compound, space group, functional, formation energy [eV/atom]
MgBa2O2Cl2, C2/m, PBEsol, -2.57
Al4GaN2P3, I-4m2, LDA, -0.78